[r2SCAN meta-GGA] In2S3 (R-3c), Bi substituting for In, 1 in 16: energy of substitution = 1.2 eV
[DFT (PBEsol)] (101) AgLaF4 surface (#123), thickness t = 13.2 Å: E_surf = 0.4 J/m2
[r2SCAN+rVV10] calcium scandium oxide (CaSc2O4) (#63), Y on the Ca site (Y_Ca), sublattice concentration 1/6: calculated widest band gap in the vicinity of the Fermi level = 3.178 eV, calculated energy of the lowest unoccupied state relative to the highest occupied state = 0.000 eV
[r2SCAN meta-GGA] GaCd2AgS2Se2 (#6): cell length a = 6.832 angstrom, b = 4.084 angstrom, lattice parameter c = 7.293 angstrom
[r2SCAN meta-GGA] Ca2MgZn4Ge3 (P-4m2), neutral Mg-on-Ca antisite, 30-atom cell: average displacement of first-nearest-neighbor atoms away from the defect site = -0.013 angstrom, largest displacement magnitude among host-lattice atoms = 0.077 angstrom
[PET-OMat-S (machine-learned potential)] SnAg2BeS4 (#82): average volume per atom = 22 Å³/atom
[HSE06 hybrid DFT] RuCs4O4, (010) surface slab, roughly 13 angstroms thick, using the ordered phase's crystallographic axes, outermost oxygen atoms replaced by sulfur: VBM depth below vacuum = 2.5 eV
[MVS] (11-20) Zn2CdS2Se surface (#160), thickness t = 5.9 Å: EA = 3.3 eV
[SevenNet-0 (machine-learned potential)] rutile germanium oxide, Rh on the Ge site (Rh_Ge), sublattice concentration 1/16: energy of substitution = 3.6 eV
[r2SCAN meta-GGA] RuCa6O8 (#225): electronic DOS in a window of about ±0.4 eV centered on the Fermi energy = 0.263 states/eV per atom, spin polarization P close to the Fermi level = -100 %, maximum local spin moment = 1.319 μ_B
[HSE06 hybrid DFT] (100) CrRbI3 surface (#12), thickness t = 13.6 Å (remark: doubtful: the cell's symmetry or starting geometry may have kept it from a lower structure): calculated band-gap energy = 1.5 eV
[r2SCAN meta-GGA] Ag3P11 (#8), Cd on the Ag site (Cd_Ag) (site 3 of 3), sublattice concentration 1/6: cell length a = 13.07 angstrom, b = 7.572 angstrom, lattice parameter c = 6.650 angstrom, average of the 4 shortest interatomic distances from the doping site = 2.576 angstrom, relative change in mean atomic volume = 1.055 %
[OFR2] CrTi2CN2 (#107) (remark: not the ground state; doubtful: it includes the strain energy of another functional's geometry): formation energy per atom = -1.3 eV atom⁻¹
[DFT (PBEsol)] SnAl8Sr9Si18 (#12), two widely spaced dopants: electronic DOS in a window of about ±0.4 eV centered on the Fermi energy = 0.240 states/eV per atom, pair interaction energy (negative = attractive) = 0.098 eV
[DFT (PBEsol)] CrW2TeO12 (#1), neutral missing W atom (v_W) (5-fold site), periodic cell with 32 atoms: total spin magnetic moment of the cell = 6 μ_B, maximum local spin moment = 1.322 μ_B
[r2SCAN meta-GGA] trinickel silicide (Ni3Si) (#221), Li on the Ni site (Li_Ni), sublattice concentration 1/24: energy of substitution = 0.3 eV